Computed values

Q: What does DFT (PBEsol) give for FeCoB2 [Pmn21]?
A: The longest Fe bond length in the first coordination shell is 2.129 Å.